DFT results

When MoBr3 [R-3c] is calculated with BLYP (remark: not the ground state; doubtful: a missing or small moment may come from starting with too little spin, or none), the heat of formation is -0.64 eV atom⁻¹. As measured, MoBr3 (phase not stated) has a formation enthalpy of -283.7 kJ/mol (298.15 K, equilibrium measurements).
When Rb2AgRhH6 [P-3m1, trigonal] (-4.5% biaxial (0001) strain at constant perpendicular cell length) is calculated with r2SCAN+D3(BJ)-ATM, the frequency of the lowest Γ-point optical mode (negative values denote imaginary frequencies) is 40.17 cm⁻¹, the direction-averaged optical dielectric constant is 3.659, the long-wavelength index of refraction (isotropic average) is 1.913 and the n_e − n_o is 0.392.
We ran HSE06 on corundum-type vanadium sesquioxide [R-3c, rhombohedral] and found that its heat of formation is -2.77 eV atom⁻¹. Measurements on it find a formation enthalpy of -1238 kJ/mol (Al2O3 type).
When ZrAg2In [P4mm, tetragonal] is calculated with MS1, the heat of formation is -0.17 eV atom⁻¹.
When Ge4S3Te [C2/m, monoclinic] is calculated with GW (G0W0@r2SCAN), the calculated direct band gap is 0.196 eV.
When TiPdNiGa [F-43m, cubic] (fixed TiPdNiAl cell) is calculated with PBEsol, the mean density of states in a window of roughly ±0.2 eV centred on E_F is 0.831 states/eV per atom, the avg. Fermi velocity v_F is 2.818 10⁵ m/s, the largest atomic spin magnetic moment is 0.000 Bohr magnetons, the direction-averaged Drude plasma frequency is 3.770 eV and the ρ_0λ averaged over transport directions is 10.51 10⁻¹⁶ Ω m².
When hcp hafnium is calculated with PBEsol, the frequency of the lowest Γ-point optical mode (negative values denote imaginary frequencies) is 79.24 cm⁻¹, the phonon-limited in-plane resistivity ρ_ab at room temperature is 30.58 μΩ cm, the phonon contribution to the c-axis resistivity at room temperature is 27.73 μΩ cm, the dimensionless electron–phonon coupling λ_el-ph is 0.408 and the electron mean free path (EMFP) at room temperature is 5.061 nm. As measured, it has a resistivity of 32 μΩ cm (hexagonal, single crystal, in the basal plane, 273 K), a resistivity of 32.7 μΩ cm (hexagonal, single crystal, along c, 273 K) and an electron–phonon coupling constant of 0.34 (by McMillan's formula).
We ran PBEsol on Ga4Sb3As [Cm, monoclinic] and found that its volume is 27.0 Å³/atom.